Calculated properties

TaPt5 (space group C2/m); EAM (force field); bulk modulus B: 227 GPa